Computed values

Q: What does LAK on r2SCAN geometries give for an In atom (bonded to 4 O; 3.83 Å from the defect) at an O vacancy with one H 2.8 Å away (charge -1; as H on metal; the missing O was bonded to 2 Ga and 2 Zn; the metals nearest to the vacant site are Ga at 1.5 Å, Ga at 1.6 Å, Zn at 2.5 Å, Zn at 2.8 Å and Ga at 3.6 Å) in low-density non-crystalline InGaZnO$_{4}$ (mass density 5.24 g/cm³) (remark: such values missed their lab check, which had only other elements; a learned potential made the glass; metals trap two of the electrons, and in HSE06 such forms are almost never as stable as charge +1)?
A: The quadrupole coupling C_Q of ¹¹⁵In is -440 MHz.

Task: estimate the rev-vdW-DF2 result for the band of the antisymmetric Ru-C stretch of C bonded to O and Ru (mixed with the torsion of OH bonded to Si; one mode per cell) at the reacting site after the step Ru(chd)(CO)3 → Ru(chd)(CO)2* + CO (chd = 1,3-cyclohexadiene) on α-cristobalite SiO2(101) with 4.9 single silanols per nm² (1.6 nm² cell) (remark: such values missed their lab check in r2SCAN+rVV10; the product may have lower forms).
Answer: harmonic wavenumber 499 cm-1

Q: What does r2SCAN+rVV10 give for the AbbA CbbC-stacked GaSe-type In$_{2}$SeTe bilayer, upper layer Te-In-In-Se and lower layer Se-In-In-Te from the bottom (stacking notation starts at the bottom, capitals mark anions) (remark: not checked against measurements)?
A: The calculated band gap is 1.3 eV.

Q: What does r2SCAN ΔSCF on r2SCAN+rVV10 geometries give for a surface Ti atom (bonded to 5 N and H, and to Si of the adsorbate; 0.1 Å below the adsorbate-free surface's top heavy atom) beside the adsorbed product of the step Si2H6 → SiH3* + SiH3* on bare TiN(100) (coverage 0.86 per nm²) (remark: its lab check passed, but had no case like this; its calibration, in a metal, may not carry over; the product may have lower forms)?
A: The core-level Ti 2p3/2 binding energy (from the Fermi level, calibrated to one measured line) is 454.83 eV.

Task: estimate the rev-vdW-DF2 on r2SCAN+rVV10 geometries result for the reaction Ta-O + H2S → Ta-SH + H-O of one molecule with one Ta-O bond in glassy Ta$_{2}$O$_{5}$ (attack at the Ta of one TaO6 unit, 2.02 Å bond taken as typical, leaving O shared by 2 Ta with a bridging angle of 167°) (remark: not checked against measurements; a learned potential made the glass; other bonds change too; the search is unsure in glasses with a metal).
Answer: energy of the molecule beside the bond before it reacts (relative to the free gas and the empty glass) 1.10 eV

Task: estimate the HSEsol result for N on O's site next to interstitial Zn in wurtzite ZnO in P63mc (in its lowest form at each charge) (remark: not checked against measurements).
Answer: lowest principal value of the elastic dipole (positive if it expands the crystal) (charge +1, Fermi level at the valence band top) 10.3 eV, middle principal value of the elastic dipole (positive if it expands the crystal) (charge +1, Fermi level at the valence band top) 13.2 eV and highest principal value of the elastic dipole (positive if it expands the crystal) (charge +1, Fermi level at the valence band top) 14.5 eV

Task: estimate the ωB97M-V/C-PCM//B3LYP-D4 result for the aqueous cleavage of the In-P bond of In(OH)2(H2O)-PH2 (a cluster model of InP) by acid hydrolysis with H3O⁺ (3 further explicit waters, etchant at 1 mol/L, hydrolysis) (remark: this method missed its lab check; the metal has fewer neighbors than in many solids, so may react far more easily than its film; the metal may hold too few waters; ωB97M-V's barriers on metals are below measured ones).
Answer: Gibbs energy barrier at 25 °C (largest rise from the reactants or any minimum reached first) 89.5 kJ/mol and log10 of the Eyring rate per bond in s⁻¹ (25 °C, 1 mol/L of etchant) -2.9

Q: What does r2SCAN give for a Zn atom (bonded to 4 O; 3.32 Å from the defect) at interstitial H (charge -1; as H on metal; nearest metals Zn at 1.9 Å, In at 1.9 Å, Zn at 2.2 Å, Zn at 2.5 Å and Zn at 3.2 Å) in amorphous In-Ga-Zn oxide (In:Ga:Zn = 1:1:4) (remark: such values missed their lab check; a learned potential made the glass; usually not the lowest form at this charge; includes a lasting rearrangement of the glass)?
A: The quadrupole coupling C_Q of ⁶⁷Zn is 13.4 MHz and the field-gradient asymmetry η is 0.64.

Task: estimate the PBEsol result for the band of the antisymmetric C-H stretch of CH3 bonded to Mo and Si (2 modes per cell) at the reacting site after the step SiMe3(NMe2) → SiMe3* + NMe2* on clean Mo(110) surface (1.1 nm² surface cell) (remark: the product may have lower forms).
Answer: mean length of the stretching bonds 1.103 Å

Task: estimate the LAK on r2SCAN geometries result for an H atom (of a hydroxyl; nearest O at 0.983 and 2.06 Å; its O has Zn at 2.00 Å (which has 4 O), In at 2.26 Å (5 O), In at 2.40 Å (5 O)) at interstitial H (charge +1; as a hydroxyl; nearest metals Zn at 2.6 Å, In at 2.7 Å, In at 3.0 Å, In at 3.0 Å and In at 3.0 Å) in amorphous multicomponent oxide with In, Ga and Zn cations in a mole ratio of 2:1:1 (remark: such values missed their lab check, which had only other elements; a learned potential made the glass; includes a lasting rearrangement of the glass).
Answer: quadrupole coupling C_Q of ²H 0.244 MHz and field-gradient asymmetry η 0.05

Q: What does harmonic transition-state theory on RPBE//rev-vdW-DF2 give for the dissociation of adsorbed MoCl$_{5}$ into adsorbed MoCl$_{4}$ and Cl on I-covered, Si-terminated tetragonal MoSi$_{2}$(112) (5.6 I nm⁻²) (supercell area of 1.24 nm²) (remark: the surface itself rearranges; the layer rearranges into a higher form than its reference, and a lower one may exist; the search may have missed a lower arrangement of the layer; the reactant is unbound in this method, so this means little)?
A: The log10 of the forward rate constant in s⁻¹ (200 °C) is -1.3, the log10 of the forward rate constant in s⁻¹ (300 °C) is 1.0 and the log10 of the forward rate constant in s⁻¹ (400 °C) is 2.6.

Task: estimate the RPBE on rescaled r2SCAN geometries result for Br diffusing interstitially in Ta in No. 229 (remark: not checked against measurements).
Answer: migration barrier for diffusion in three dimensions (without zero-point energy) 0.62 eV and migration barrier for diffusion in three dimensions (with zero-point energy from r2SCAN) 0.60 eV